Simulation summary

| compound | space group | case | measured | method | calculated max. energy gap near E_F [eV] | calculated gap between the highest occupied and lowest unoccupied levels [eV] |
|---|---|---|---|---|---|---|
| SiSe2 | P21/c, No. 14 | Cl replacing Se (ClSe) (site 1 of 4), doped with 6.25% chlorine | undoped SiSe2 (phase not stated): band gap = 2.4 eV | PBE+D3(BJ) | 0.634 | 0.634 |